Simulation summary

crystal	symmetry	method	volume [Å³ per atom]
RhTeF	P6_3/mmc, no. 194	r2SCAN+rVV10	20.9
CdAg2BaSb2	R-3m, no. 166	r2SCAN+rVV10	27.6
CdBrF	Pnma, no. 62	HSEsol	22.8
NbVS2	P-3m1	PBE	14.6
Pt2KSi2	I4/mmm, no. 139	r2SCAN	19.1
CeB2S	P4/mmm, no. 123	PBE	16.5
MnTaP	Pnma, no. 62	PBE	13.0
SnCd2Se4	P1, no. 1	r2SCAN+rVV10	28.5
Rb2SiH6	Fm-3m, no. 225	r2SCAN+rVV10	14.4
InTaO3	R-3	r2SCAN	17.6
Co10Mn4TaGe5	R-3m, no. 166	r2SCAN	11.8
MoWCl6	P2/c, no. 13	r2SCAN+U+rVV10	24.2
MnAgF3	I4/mcm, no. 140	r2SCAN+U	13.4
CoMn3Ba2As4	Ibam, no. 72	r2SCAN	22.7
Ti2BrCl3	Ima2, no. 46	r2SCAN+U+rVV10	24.2
Ta4ZrN5	R-3m, no. 166	r2SCAN	10.9
Ir4FeMn	P4/mmm, no. 123	r2SCAN	13.7
skutterudite Ru4CeSb12	-	r2SCAN	23.9
Bi2Ti2O5Se2	I4/mmm	HSE06	17.6
Au2CsN	Fd-3m, no. 227	r2SCAN+rVV10	25.6
K3BN2	I4/mmm	r2SCAN+rVV10	19.3
Li2Mg4Ni9P3	P-3m1	r2SCAN	12.3
MoWB4	P-6m2, no. 187	r2SCAN	9.1
TlVS3	P63mc	r2SCAN+rVV10	22.0